[HSE] tantalum manganese selenide (TaMnSe5) (P21/m), no spin (remark: doubtful: it includes the strain energy of another functional's geometry): energy relative to the ferromagnetic start = 2453 meV per Mn atom
[revPBE0] manganese palladium platinum oxide (MnPdPtO6) (P-31c), spins alternating (0001) planes (remark: doubtful: it includes the strain energy of another functional's geometry): energy relative to the ferromagnetic start = 1.24 meV per Mn atom
[r²SCAN] intermetallic Mn2Pd4InSn (R-3m), spins alternating (10-10) planes (remark: doubtful: it includes the strain energy of another functional's geometry): energy relative to the ferromagnetic start = 52.66 meV per Mn atom
[PBEsol0] lead manganese fluoride (PbMn2F6) (P-31m), spins alternating (0001) planes (remark: doubtful: it includes the strain energy of another functional's geometry): energy relative to the ferromagnetic start = -1.67 meV per Mn atom
[r2SCAN+SOC] SrMnO3 (R-3c), no spin (remark: doubtful: it includes the strain energy of another functional's geometry): energy relative to the ferromagnetic start = 1724 meV per Mn atom
[DFT-LDA] intermetallic Mn2PdAl3 (P4/mmm), no spin (remark: doubtful: it includes the strain energy of another functional's geometry): energy relative to the ferromagnetic start = 49.57 meV per Mn atom
[HSE] La6Mn2InGaS14 (P3), no spin (remark: doubtful: two programs disagree under PBEsol): energy relative to the ferromagnetic start = 2928 meV per Mn atom
[BEEF-vdW] intermetallic ZrNbMn2 (I41/amd), spins alternating (110) planes (remark: doubtful: it includes the strain energy of another functional's geometry): energy relative to the ferromagnetic start = 3.62 meV per Mn atom
[N12] Ba2MnZn2As2O2 (I4/mmm), no spin (remark: doubtful: it includes the strain energy of another functional's geometry): energy relative to the ferromagnetic start = 999.6 meV per Mn atom
[mBEEF] Mn2HfTeO8 (Cmmm), no spin (remark: doubtful: this method may have relaxed the cell to another structure than the given one): energy relative to the ferromagnetic start = 1814 meV per Mn atom
[LC-ωPBE] zinc manganese tin oxide (ZnMn2SnO6) (R3), spins alternating (0001) planes (remark: doubtful: it includes the strain energy of another functional's geometry): energy relative to the ferromagnetic start = -120.5 meV per Mn atom
[TM] LaMnNP (P4/nmm), spins alternating (001) planes (remark: doubtful: it includes the strain energy of another functional's geometry): energy relative to the ferromagnetic start = 7.28 meV per Mn atom
[rVV10] BaMn2Ge2 (I4/mmm), no spin (remark: doubtful: it includes the strain energy of another functional's geometry): energy relative to the ferromagnetic start = 462.8 meV per Mn atom
[r²SCAN] manganese germanide (Mn2Ge) (P63/mmc), spins alternating (11-20) planes (remark: doubtful: it includes the strain energy of another functional's geometry): energy relative to the ferromagnetic start = 35.29 meV per Mn atom
[r²SCAN] lithium gallium manganese selenide (Li2GaMnSe4) (P2/m), spins alternating (100) planes (remark: doubtful: it includes the strain energy of another functional's geometry): energy relative to the ferromagnetic start = 78.98 meV per Mn atom
[r²SCAN] intermetallic ScMn2Ga5 (I4/mmm), spins alternating (100) planes (remark: doubtful: it includes the strain energy of another functional's geometry): energy relative to the ferromagnetic start = 169.0 meV per Mn atom
[DFT-LDA] magnesium manganese chloride (Mg2MnCl6) (C2/m), spins alternating (010) planes (remark: doubtful: it includes the strain energy of another functional's geometry): energy relative to the ferromagnetic start = -3.15 meV per Mn atom
[rVV10] intermetallic HfMn2Ga5 (I4/mmm), no spin (remark: doubtful: it includes the strain energy of another functional's geometry): energy relative to the ferromagnetic start = 531.5 meV per Mn atom
[DFT-LDA] Mn3ZnC2 (P63/mmc), no spin (remark: doubtful: it includes the strain energy of another functional's geometry): energy relative to the ferromagnetic start = 62.89 meV per Mn atom
[SCAN] lithium gallium manganese oxide (LiGaMn2O6) (R3), no spin (remark: doubtful: it includes the strain energy of another functional's geometry): energy relative to the ferromagnetic start = 2026 meV per Mn atom
[GGA-PBEsol] intermetallic MnPd11 (Immm), spins alternating (001) planes (remark: doubtful): energy relative to the ferromagnetic start = -18.28 meV per Mn atom
[r2SCAN-L] manganese gallium sulfide (Mn2Ga2S5) (P-3m1), no spin (remark: doubtful: it includes the strain energy of another functional's geometry): energy relative to the ferromagnetic start = 1405 meV per Mn atom
[r²SCAN] magnesium manganese tungsten oxide (Mg2MnWO6) (P21/c), no spin: energy relative to the ferromagnetic start = 2430 meV per Mn atom
[vdW-DF-C09] indium manganese gallium chloride (InMnGaCl6) (P312), no spin (remark: doubtful: it includes the strain energy of another functional's geometry): energy relative to the ferromagnetic start = 1524 meV per Mn atom
[GGA-PBEsol] intermetallic MnPd8 (I4/mmm), spins alternating (101) planes (remark: doubtful): energy relative to the ferromagnetic start = -25.20 meV per Mn atom
[WC] manganese mercury selenide (MnHg3Se4) (P-43m), no spin (remark: doubtful: it includes the strain energy of another functional's geometry): energy relative to the ferromagnetic start = 1822 meV per Mn atom
[AM05] intermetallic NbMn2Ga (Fm-3m), spins alternating (001) planes (remark: doubtful: it includes the strain energy of another functional's geometry): energy relative to the ferromagnetic start = 97.70 meV per Mn atom
[r²SCAN] Y2ZnMnO6 (C2/m), no spin: energy relative to the ferromagnetic start = 2632 meV per Mn atom
[AM05] manganese germanide (MnGe) (P6/mmm), no spin (remark: doubtful: it includes the strain energy of another functional's geometry): energy relative to the ferromagnetic start = 125.7 meV per Mn atom
[r²SCAN] lanthanum manganese aluminum sulfide (La3MnAlS7) (P63), no spin (remark: doubtful: two programs disagree under PBEsol): energy relative to the ferromagnetic start = 1970 meV per Mn atom
[rMS-RPBEl] Mn2Pt10AsP (I4/mmm), no spin (remark: doubtful: it includes the strain energy of another functional's geometry): energy relative to the ferromagnetic start = 2453 meV per Mn atom
[r²SCAN] scandium manganese aluminum germanide (ScMn6Al2Ge4) (P-6m2), spins alternating (0001) planes (remark: doubtful: it includes the strain energy of another functional's geometry): energy relative to the ferromagnetic start = 70.49 meV per Mn atom